Calculated properties

| Compound | Theory | Remark | ΔE_rxn (species adsorbed separately) [eV] |
|---|---|---|---|
| Mo(N(CH3)2)* → Mo* + N(CH3)2* on Mo(110) | rev-vdW-DF2 | this method puts whole depositions too far uphill | -0.13 |
| NCCN(ads) → CCN(ads) + N(ads) on the Ru(0001) surface | rev-vdW-DF2 | not checked against measurements | -1.41 |
| the reaction WO2I2* → WOI2* + O* on W(110) | optB88-vdW//rev-vdW-DF2 | this method puts whole depositions too far uphill | -0.34 |
| reaction Ti(CH3CH(CH3)OH)N* → TiN* + CH3CH(CH3)OH* on N/Ti-terminated TiN(100) | optB88-vdW//rev-vdW-DF2 | this method puts whole depositions too far uphill | 0.44 |